[r2SCAN+rVV10] PSe2Sr4 in Cmcm: energy above hull = 94 meV/atom, cohesive energy = 4.12 eV/atom, density = 3.96 g/cm³
[r2SCAN + SOC] Fe2NiAu in P4mm: magnetic anisotropy constant = 0.91 MJ/m³, magnetic anisotropy energy = 0.099 meV per magnetic atom, magnetic anisotropy field = 1.6 T, magnetic hardness parameter = 0.73, bound on the energy product = 423 kJ/m³
[DFT (r2SCAN)] Rh2S3 (rhodium(III) sulfide) in R-3c: hole polaron mass = 0.80 m_e
[r2SCAN+rVV10 with HSE06 band edges] cubic PbF2(110)/cubic Co3O4(110) heterojunction (remark: this method missed its lab check): conduction offset (film less substrate) = 0.70 eV
[DD-RSH-CAM] chalcopyrite As2BeSn, As-site vacancy (V(As)): transition level above valence band (+1/0) = 0.36 eV, transition level below conduction band (+1/0) = 0.97 eV, transition level above valence band (0/-1) = 0.75 eV, transition level below conduction band (0/-1) = 0.58 eV
[r2SCAN+rVV10] AuBa2Se5Sn in Cmc21: field gradient Vzz (Au) = 27.7 ×10²¹ V/m², field gradient's asymmetry (Au) = 0.99, quadrupole coupling size (Au) = 366 MHz, highest NQR line (Au) = 211 MHz
[DFT (r2SCAN)] AuIn4Ti5 in P4/mmm: field gradient Vzz (Au) = -20.0 ×10²¹ V/m², field gradient's asymmetry (Au) = 0.00, quadrupole coupling size (Au) = 265 MHz, highest NQR line (Au) = 132 MHz
[r2SCAN+U] Ca2CoHfO6 in P21/c (remark: Some of its fitted couplings may be false, so none of these values can be relied on): Neel temperature = 5.0 K, mean field temperature = 7.0 K
[r2SCAN+rVV10] Rb4Au6Se3S2 in P31m, 197Au Mössbauer spectrum: quadrupole splitting (Au) = -5.19 mm/s, field gradient Vzz (Au) = -48.9 ×10²¹ V/m², field gradient's asymmetry (Au) = 0.10
[r2SCAN + SOC] Mn2FeZnC in P4/mmm: orbital moments (spins along [1 −1 0], Mn) = 0.010 μB, orbital moments (spins along [1 −1 0], Fe) = 0.039 μB, orbital moments (spins along [0.23 0.23 1], Mn) = 0.007 μB, orbital moments (spins along [0.23 0.23 1], Fe) = 0.051 μB
[r2SCAN with HSE06 band edges] InGaAs2(001) with a Rh overlayer (remark: this method failed a lab check: a barrier's change between two contacts on one III–V crystal; this method failed a lab check: a barrier's change between two nitrides or other such compounds on Si or Ge): electron barrier = 0.08 eV, hole barrier = 0.44 eV
[DFT (r2SCAN)] K2O4OsRb2 in C2/m: field gradient Vzz (Os) = 31.0 ×10²¹ V/m², field gradient's asymmetry (Os) = 0.05, quadrupole coupling size (Os) = 644 MHz, highest NQR line (Os) = 322 MHz